A Br_i^{0} center in CdYCsBr6 (space group P312, #149) (27-atom cell) was studied in r2SCAN, where its net spin magnetization integrated over the cell equals 1 μ_B and its maximum atom-resolved spin moment equals 0.430 μ_B.